Computed values

In$_2$SiO (#166) by HSE06 hybrid DFT → formation enthalpy -0.25 eV per atom